First-principles data

W substituting for Co at the coincidence interface of Si-terminated CoSi2(111) with N-terminated WC-type TaN(0001), one solute atom per 0.86 nm², matched at 7:12 surface cells, rotated by 10.9°, TaN strained by -2.2% and -2.2% | DFT-PBEsol (remark: the same calculation in r2SCAN missed its lab check; an idealized interface, with no sites tried inside the TaN; a lower structure may exist; the clean interface may be only metastable; the conductor would break within itself first; the fracture surfaces are metastable) | Rice-Wang change in work of separation per solute atom, solute on the CoSi₂ fracture surface (negative if embrittling): 1.82 eV